DFT results

[rSCAN] ordered Ga0.25In0.75As0.75Sb0.25 (Cm) (remark: doubtful: it includes the strain energy of another functional's geometry): ΔH_f = -0.35 eV per atom
[TM] Mg4ZnS3Se2 (R3m): ΔH_f = -1.25 eV per atom
[TM] La2C (P4/mmm): density of electronic states g(E) within roughly 0.2 eV on either side of the Fermi level = 0.833 states/eV per atom, mean Fermi speed = 3.617 10⁵ m/s
[r²SCAN] Mg4IrCuSn2 (P-6m2): volumetric mass density = 6.365 g/cm³, average nearest-neighbor distance = 2.706 Å, lattice parameter a = 4.544 Å, unit-cell edge length c = 8.613 Å, average Cu-site bond length (11 nearest neighbors) = 2.908 Å